Task: estimate the PET-MAD-S 1.6 (machine-learned potential) result for La2RhSn4 (Amm2).
Answer: V/N 27 Å^3/atom

Q: What does rVV10 give for HfTiS4 (P-1)?
A: The V/N is 21 Å^3/atom.